harmonic transition-state theory on r2SCAN+rVV10//rev-vdW-DF2 predicts that the reaction Ta(N(CH3)2)3(NH3)* → Ta(N(CH3)2)2(NH3)* + N(CH3)2* on N-terminated ε-TaN(10-11) (remark: the same calculation in rev-vdW-DF2 missed its lab check on barriers) has a log10 of the forward rate constant in s⁻¹ (200 °C) of 8.5, a log10 of the forward rate constant in s⁻¹ (300 °C) of 9.3, a log10 of the forward rate constant in s⁻¹ (400 °C) of 9.9 and a log10 of the backward rate constant in s⁻¹ (300 °C, per site at unit coverages) of -1.5.
transition-state theory on optB88-vdW//r2SCAN+rVV10 gives tricarbonyl(cycloheptatriene)molybdenum adsorbed on a full inhibitor layer of butanethiol (bound by BuSH → C4H9S* + ½ H2; 5.6 per nm²), less one molecule per cell, on TiN (100), bare (1.78 nm² supercell, gas pressure 10 Pa) (remark: not checked against measurements; the reference layer relaxed to a lower form; with estimated vibrations) a log10 of the equilibrium fractional coverage by the intact molecule, ignoring reactions (250 °C) of -7.8.
B2GP-PLYP-D3(BJ)//ωB97X-D3(BJ) gives the gas-phase electron-impact dissociative ionization e + Si(GeH$_3$)F$_3$ → Si(GeH$_3$)F$_2$⁺ + F + 2e (remark: not checked against measurements) a thermochemical threshold energy at 0 K of 14.15 eV.
DD-PBE0 predicts that O vacancy in amorphous Ga–Zn–O with a cation ratio Ga:Zn of 1:5 (150-atom model no. 3, E$_F$ = E$_{CBM}$, chemical potential from ½O$_2$) (remark: a learned potential made the glass; not checked against measurements) has a formation energy at the most stable site (charge +2) of 4.02 eV and a formation energy at the most stable site (charge 0) of 2.54 eV.
r2SCAN+rVV10 predicts that non-polar orthorhombic (Pbcn) Hf0.5Zr0.5O2 with Al on 12.5% of the cation sites and F on 6.25% of the anion sites (stress-free, one quasi-random Hf14Zr14Al4O60F4 cell) (remark: not checked against measurements) has a calculated band gap (counting any defect levels) of 4.62 eV.
r2SCAN+rVV10 gives a substrate-free HfO$_2$ film 2 cation layers thick, cut parallel to the (111) plane of the monoclinic P21/c crystal (4 H$_2$O(ads) per side per cell, cell area 49 Å²) (remark: not checked against measurements) a surface stress along the cell's 7.26 Å edge (positive if tensile) of 1.24 N/m, a surface stress perpendicular to the cell's 7.26 Å edge (positive if tensile) of -0.45 N/m and a magnitude of the shear surface stress along the cell's 7.26 Å edge of 0.27 N/m.
r2SCAN with semicore states predicts that an O atom (bonded to 1 In, 2 Ga and 1 Zn at 1.86 to 2.56 Å) in a-InGaZnO$_4$ model prepared by cooling at 3 K/ps (quenched, defect-free, sample ID 3) (remark: such values missed their lab check; a learned potential made the glass) has a quadrupole coupling C_Q of ¹⁷O of -3.22 MHz.
LAK on r2SCAN geometries gives an O atom (bonded to 3 In; 2.86 Å from the defect) at an O vacancy holding one H (charge +1; as H on metal; the missing O was bonded to 4 In; nearest metals In at 2.2 Å, In at 2.2 Å, In at 2.5 Å, In at 3.1 Å and Zn at 3.4 Å) in amorphous oxide with a metal composition of In:Ga:Zn = 10:1:1 (remark: such values missed their lab check; a learned potential made the glass) a quadrupole coupling C_Q of ¹⁷O of 4.72 MHz.
RPBE gives rock-salt TiC (Fm-3m) a lattice constant a of 4.3593 Å. Experiment gives it a = 4.328 Å (B1 (NaCl), MC_x).
DFT-r2SCAN gives the complex formed by H in an interstitial position and Fe substituting for Ga in β-gallia (charge +1, at a 6-fold site of Ga, Cs symmetry, local vibrational mode: the 3rd highest of 3, a bend or wag of H across its bond to O) a share of the mode's kinetic energy (on the defect's H) of 0.96 and a share of the mode's kinetic energy (on an O 1.06 Å from the defect's H) of 0.02.
DFT (LDA) predicts that wurtzite AlN with Ca on 12.5% of the cation sites and Hf on 12.5% of the cation sites (stress-free, one quasi-random Al36Ca6Hf6N48 cell) (remark: the same calculation in r2SCAN+rVV10 missed its lab check) has an electromechanical coupling kt² of 15.9 %.
r2SCAN+rVV10 gives the reaction C4H7O* + H2O → butanal + OH* at a full inhibitor layer of butanal (bound by butanal → C4H7O* + ½ H2; 5.9 per nm²) on bare molybdenum(110) (supercell area of 1.54 nm²) (remark: this method missed its lab check on layers' densities and losses; a higher saddle may lie on the way; the reference surface relaxed to a lower form) an activation barrier (from the adsorbed state) of 0.62 eV and a transition-state energy (relative to the separated reactants) of 0.41 eV.
r2SCAN+rVV10 predicts that (Ca, W)-codoped t-Hf$_{0.5}$Zr$_{0.5}$O$_2$ (P42/nmc) with dopants on 6.25% and 6.25% of cation sites, respectively (stress-free, Hf$_{14}$Zr$_{14}$Ca$_2$W$_2$O$_{64}$ SQS supercell, one configuration) (remark: this method missed its lab check; the tetragonal cell is distorted, and is tetragonal only on average) has an energy relative to the polar Pca21 phase of 7.6 meV per formula unit.
B2GP-PLYP-D3(BJ)//ωB97X-D3(BJ) gives the gas-phase dissociative electron attachment e⁻ + PhCF3 → C7H5F2⁻ (SMILES F[C](F)c1ccccc1) + F (parent molecule: trifluoromethylbenzene) (remark: not checked against measurements) a thermochemical threshold energy at 0 K of 4.00 eV.
r2SCAN+rVV10 gives AsH2(tBu) adsorbed on hydroxylated α-Al2O3(0001), with 15.3 bridging OH per nm² (molecularly adsorbed at 0.73 per nm²) a net Bader charge on the adsorbate of 0.03 e and a vacuum level shift on adsorption of -0.10 eV.
r2SCAN on a learned potential's geometries gives an extra O atom in amorphous TaC (mean over cells) (remark: a learned potential made the glass; too high, as those sites weren't relaxed in DFT) a median energy of its other sites above the most stable of 4.35 eV.
harmonic transition-state theory on r2SCAN+rVV10//rev-vdW-DF2 gives cleavage of iodine from surface-bound SiH$_2$I, with SiH$_2$ and I both staying adsorbed, on NbSi$_2$(10$\bar{1}$2) terminated by silicon (remark: the same calculation in rev-vdW-DF2 missed its lab check on barriers; a bond is so stretched that an adsorbate may be little more than its pieces; the saddle has no imaginary mode on a rigid slab) a log10 of the forward rate constant in s⁻¹ (200 °C) of 12.2, a log10 of the forward rate constant in s⁻¹ (300 °C) of 12.2 and a log10 of the forward rate constant in s⁻¹ (400 °C) of 12.2.
rev-vdW-DF2//r2SCAN+rVV10 predicts that a full inhibitor layer of N,N-dimethylaniline (bound by PhNMe2 → C8H10N* + ½ H2) on bare W(110) (1.48 nm² cell, 2.0 molecules per nm²) (remark: r2SCAN+rVV10 missed its lab check on layers' densities and losses) has a mean reaction energy per molecule of -2.71 eV and a reaction energy of putting back the most weakly held molecule of -2.25 eV.
ωB97M-V//ωB97X-D3(BJ) gives the gas-phase dissociation GeMe2I⁺ → GeMe2⁺ + I (remark: not checked against measurements) a dissociation energy at 0 K of 2.86 eV.
DFT-HSE06 predicts that a near-interface C dangling bond (top-layer C_Si, three C–C back bonds) in model 4 of polar-face 4H-SiC/SiO$_2$ (depth 1.1 Å in the 4H-SiC, SiO$_2$ on Si-face (0001), interface 1) (remark: one site in one model; this method missed its lab check) has an isotropic C-13 hyperfine coupling of the atom with the most spin (charge state 0) of 177.4 MHz.
DFT-PBEsol gives wurtzite Al0.75Sc0.25N with Ca on 8.33% of the cation sites and Zr on 8.33% of the cation sites (stress-free, one quasi-random Al28Sc12Zr4Ca4N48 cell) a static permittivity perpendicular to c (at fixed strain) of 10.70 and a static permittivity along c (at fixed strain) of 15.92.
r2SCAN on HSE06 geometries predicts that Pt substituting for Ga in gallium(III) nitride (charge 0, spin 3/2, about C3v symmetry, nucleus: Ga with 4 N at 1.94 to 1.95 Å, 3.22 Å from the atom with the most spin, mean of 3 alike) (remark: the isotropic part lacks core polarization; in a test radical the isotropic part was over 25% off the all-electron value) has an isotropic ⁶⁹Ga hyperfine coupling a of -3.52 MHz and an axial ⁶⁹Ga hyperfine coupling b (A∥ = a + 2b) of 0.84 MHz.
ωB97X-D3(BJ) gives the transition state of the gas-phase silylation Rh(acac)(cod) + Si2H6 → Rh(SiH3)(cod) + SiH3OC(CH3)(CHC(CH3)(O)) (singlet path, step 2 of 2; acac: acetylacetonate, cod: 1,5-cyclooctadiene) a Rh-O distance (bond that the reaction breaks) of 2.25 Å, a Rh-O Mayer bond order (bond that the reaction breaks) of 0.36, a Si-Si distance (bond that the reaction breaks) of 3.07 Å, a Si-Si Mayer bond order (bond that the reaction breaks) of 0.10, a Rh-Si distance (bond that the reaction forms) of 2.29 Å and a Rh-Si Mayer bond order (bond that the reaction forms) of 0.92.
ωB97M-V//r2SCAN+rVV10 with a CCSD(T) cluster correction predicts that the reaction N-H* + SiMe3Cl → N-SiMe3* + HCl (first ligand exchange) on β-Si$_3$N$_4$(0001) surface with 6.0 NH$_2$/nm² and 6.0 NH/nm² (surface supercell of 1.50 nm²) (remark: r2SCAN+rVV10 missed its lab check on barriers) has an activation barrier (from the adsorbed state) of 1.06 eV, a transition-state energy (relative to the separated reactants) of 0.59 eV, a reverse barrier (from an intermediate) of 0.51 eV and an overall barrier (largest rise from any state to a later one, desorption included) of 1.06 eV.